Simulation summary

gaseous Se(NMe2)2 (name: bis(dimethylamido)selenium) was studied in ωB97M-V//ωB97X-D3(BJ) (remark: the ion is at best metastable), where its contribution of selenium 4p atomic orbitals to the molecular orbital holding the excess electron in the relaxed anion equals 42 %, its contribution of nitrogen 2p atomic orbitals to the molecular orbital holding the excess electron in the relaxed anion equals 40 %, its contribution of hydrogen 1s atomic orbitals to the molecular orbital holding the excess electron in the relaxed anion equals 7 %, its proportion of the additional electron's orbital in the relaxed negative ion not described by the free atoms' occupied shells equals 4 % and its RMS radius of the excess-electron orbital in the relaxed anion equals 2.1 Å.
gaseous Se(OH) (name: hydroxoselenium) was studied in ωB97M-V//ωB97X-D3(BJ), where its contribution of selenium 4p atomic orbitals to the molecular orbital holding the excess electron in the relaxed anion equals 87 %, its contribution of oxygen 2p atomic orbitals to the molecular orbital holding the excess electron in the relaxed anion equals 11 % and its RMS radius of the excess-electron orbital in the relaxed anion equals 1.6 Å.
gaseous SeMe(SMe) (name: (methanethiolato)(methyl)selenium) was studied in ωB97M-V//ωB97X-D3(BJ), where its contribution of selenium 4p atomic orbitals to the molecular orbital holding the excess electron in the relaxed anion equals 50 %, its contribution of sulfur 3p atomic orbitals to the molecular orbital holding the excess electron in the relaxed anion equals 43 % and its RMS radius of the excess-electron orbital in the relaxed anion equals 2.2 Å.
gaseous SeMe(NCO) (name: (isocyanato)(methyl)selenium) was studied in ωB97M-V//ωB97X-D3(BJ), where its contribution of selenium 4p atomic orbitals to the molecular orbital holding the excess electron in the relaxed anion equals 82 %, its contribution of nitrogen 2p atomic orbitals to the molecular orbital holding the excess electron in the relaxed anion equals 7 % and its RMS radius of the excess-electron orbital in the relaxed anion equals 1.8 Å.
gaseous Se(tBu)Cl (name: (tert-butyl)chloroselenium) was studied in ωB97M-V//ωB97X-D3(BJ), where its contribution of selenium 4p atomic orbitals to the molecular orbital holding the excess electron in the relaxed anion equals 65 %, its contribution of chlorine 3p atomic orbitals to the molecular orbital holding the excess electron in the relaxed anion equals 29 % and its RMS radius of the excess-electron orbital in the relaxed anion equals 2.0 Å.
Within ωB97M-V//ωB97X-D3(BJ), gaseous SeF (name: selenium monofluoride) is found to have a contribution of selenium 4p atomic orbitals to the molecular orbital holding the excess electron in the relaxed anion of 92 %, a contribution of fluorine 2p atomic orbitals to the molecular orbital holding the excess electron in the relaxed anion of 6 % and an RMS radius of the excess-electron orbital in the relaxed anion of 1.5 Å.
Within ωB97M-V//ωB97X-D3(BJ), gaseous SeF3 (name: selenium trifluoride) is found to have a contribution of selenium 4p atomic orbitals to the molecular orbital holding the excess electron in the relaxed anion of 77 %, a contribution of fluorine 2p atomic orbitals to the molecular orbital holding the excess electron in the relaxed anion of 22 % and an RMS radius of the excess-electron orbital in the relaxed anion of 1.5 Å.
Within ωB97M-V//ωB97X-D3(BJ), gaseous SeOCl2 (name: dichlorooxoselenium) is found to have a contribution of selenium 4p atomic orbitals to the molecular orbital holding the excess electron in the relaxed anion of 53 %, a contribution of oxygen 2p atomic orbitals to the molecular orbital holding the excess electron in the relaxed anion of 30 %, a contribution of chlorine 3p atomic orbitals to the molecular orbital holding the excess electron in the relaxed anion of 15 % and an RMS radius of the excess-electron orbital in the relaxed anion of 1.7 Å.